formula  space group  system  method  maximum atomic displacement in the host lattice [Å]
Ti2NbCr3N6  P3m1  neutral native N interstitial (N_i), supercell of 48 atoms  r²SCAN  0.269